trigonal Nb2Mn (P-3m1, #164), (0001) surface, 14.2 Å thick layer by DFT (PBE) (remark: doubtful) → work function 3.49 eV
monoclinic CrF2 (P21/c, #14), (001) surface, 11.8 Å thick layer by r2SCAN meta-GGA → work function 4.33 eV
hexagonal CrNbS4 (P-6m2, #187), neutral Va_S (next to 3 Cr), 24-atom supercell, referenced to the pure elements by optB88-vdW (remark: doubtful: it includes the strain energy of another functional's geometry) → defect formation enthalpy ΔH_f 2.15 eV
trigonal KRbAl2Ge2O8 (P3, #143), H_O (site 3 of 4), 12.5% H doping by DFT (PBEsol) → net spin magnetisation per cell 0.999 μ_B, maximum atom-resolved spin moment 0.274 μ_B
tetragonal WMoGeSi3 (P4mm, #99), neutral Si_Ge, 24-atom supercell, referenced to the pure elements by DFT (PBE) (remark: doubtful: it includes the strain energy of another functional's geometry) → defect formation enthalpy ΔH_f -0.80 eV
tetragonal CuSnO2 (P4mm, #99), ultrathin sheet, N = 3 layers by rev-vdW-DF2 (remark: doubtful) → cleaving energy 0.29 J/m^2
TiSi2 (C2/c) by DFT (PBEsol) → DOS near E_F (about ±0.4 eV) 0.283 states/eV per atom
L11 PtCu (R-3m) by SevenNet-0 (machine-learned potential) → formation enthalpy -0.17 eV atom⁻¹